Computed values

compound & space group & functional & formation energy from the elements [eV per atom] \\
\hline
BaAgTeF & P4/nmm & r²SCAN+rVV10 & -2.21 \\